Calculated properties

| Formula | Symmetry | Method | Remark | E$_{form}$ [eV/atom] |
|---|---|---|---|---|
| Ga$_2$In$_3$Te$_3$Se$_2$ | I4/mmm | DFT (LDA) | doubtful: it includes the strain energy of another functional's geometry | -0.33 |